Simulation summary

| compound | space group | system | functional | remark | result | lab value |
|---|---|---|---|---|---|---|
| Si$_7$C | I$\bar{4}$2m | - | DFT-PBEsol | - | volume 17.0 Å3/atom | - |
| B11 TiAu | P4/nmm | +2.25% shear strain between [110] and [001] | DFT-PBEsol | - | lowest Γ-point phonon frequency excluding acoustic modes (imaginary reported as negative) 103.9 1/cm | - |
| ordered Hf$_{0.5}$Ti$_{0.5}$S$_2$ | P$\bar{3}$m1 | - | PET-OMAD-S+D3(BJ) (machine-learned potential) | - | volume 18.6 Å3/atom | - |
| CsAuZnTe$_2$ | Cmme | - | DFT-PBEsol | doubtful | CBM effective mass 0.26 mₑ | - |
| SrPdAl3 | I4mm | +1.12% shear strain between [001] and [110] | LAK | - | electronic DOS in a window of about ±0.2 eV centered on the Fermi energy 0.406 states/eV per atom | - |
| RbLiZnF6 | P312 | - | BEEF-vdW | doubtful: the average over energy may be far from the value at the Fermi level itself, and can even change the other way | electronic DOS in a window of about ±0.2 eV centered on the Fermi energy 1.712 states/eV per atom | - |
| Ta$_2$Fe$_3$Ni | R$\bar{3}$m | - | DFT-PBEsol | - | bulk modulus 253 GPa | - |
| zinc-blende CdS | - | -2% uniaxial strain along [001] | DFT-r2SCAN | - | theoretical density 4.740 g cm⁻³; average nearest-neighbor distance 2.543 angstrom; minimum distance from Cd to its nearest neighbors 2.543 angstrom; longest Cd–neighbour distance in the first coordination sphere 2.543 angstrom; average Poisson strain 0.859 % | unstrained CdS (cubic, F-43m): density = 4.82 g/cm³ |
| NaCdPO4 | I-4 | +1.5% biaxial strain in the (100) plane | DFT-HSE06 | - | calculated lowest direct bandgap 5.376 eV | - |
| Re$_2$CoSn$_3$ | Cmmm | on the lattice of Mn2CoSn3 | LDA (VWN) | doubtful: the result may owe much to the strain of another method's geometry | magnetization M 0.14 μB/atom | - |
| ordered MoSe$_{1.5}$Te$_{0.5}$ | P$\bar{6}$m2 | - | PET-OMAD-S+D3(BJ) (machine-learned potential) | - | lowest Γ-point phonon frequency excluding acoustic modes (imaginary reported as negative) 22.92 1/cm | - |
| Zr6ZnP2 | P-62m | - | DFT-PBEsol | - | electronic DOS in a window of about ±0.2 eV centered on the Fermi energy 0.845 states/eV per atom; shear modulus (VRH average) 66.98 GPa; modulus of elasticity (Hill average) 172.2 GPa; C$_{11}$ 219.6 GPa; C$_{12}$ 94.76 GPa; C$_{13}$ 96.47 GPa | - |
| CaLaIrZn | Amm2 | - | DFT-HSE06 | - | lowest Γ-point phonon frequency excluding acoustic modes (imaginary reported as negative) 68.51 1/cm | - |
| Al3RhGa2 | Immm | - | DFT-PBEsol | - | lowest Γ-point phonon frequency excluding acoustic modes (imaginary reported as negative) 53.15 1/cm | - |
| MnPbAl$_2$ | I4/mmm | - | DFT-PBEsol | - | volume 17.8 Å3/atom | - |
| MgCdZn$_4$Se$_4$STe | P1 | - | DFT-HSE06 | - | calculated bandgap energy 2.48 eV | - |
| ordered Ti$_3$Al$_{0.5}$In$_{0.5}$N | Fm$\bar{3}$m | - | DFT-HSE06 | - | electronic DOS in a window of about ±0.4 eV centered on the Fermi energy 0.758 states/eV per atom; max. Γ phonon freq. (computed cell) 609.5 1/cm; ΔE$_{mix}$ vs. Pm$\bar{3}$m Ti$_3$InN and Pm$\bar{3}$m Ti$_3$AlN 8.475 meV/atom | - |
| CsBC | P-6m2 | - | PBEsol+D3(BJ) | without LO-TO splitting | ω$_{max}$(Γ) 752 1/cm | - |
| MoSi$_5$Sn$_6$ | P3m1 | - | DFT-PBEsol | doubtful: two programs disagree under PBEsol | electronic DOS in a window of about ±0.4 eV centered on the Fermi energy 0.271 states/eV per atom; largest atomic spin magnetic moment 1.730 μ_B | - |
| orthorhombic SiS$_2$ | Ibam | -0.75% uniaxial strain along [010] | PBEsol+D3(BJ) | doubtful: it relaxed to a cell whose proportions differ from the given one's by over 8% | calculated lowest direct bandgap 2.680 eV | - |
| NbMo5PtIr | Pmm2 | - | optB88-vdW | - | electronic DOS in a window of about ±0.2 eV centered on the Fermi energy 1.223 states/eV per atom | - |
| Au$_2$CdSiSe$_2$Te$_2$ | C2 | - | DFT-PBEsol | doubtful | mean electronic dielectric constant ε$_∞$ 13.59; long-wavelength refractive index n$_∞$ averaged over polarisation directions 3.686 | - |
| MnAlSn | Pnma | - | DFT-HSE06 | - | calculated bandgap energy 1.82 eV | - |
| Na$_2$ZnSnS$_4$ | I$\bar{4}$2m | - | r2SCAN+D3(BJ)+SOC | - | CBM effective mass 0.28 mₑ | - |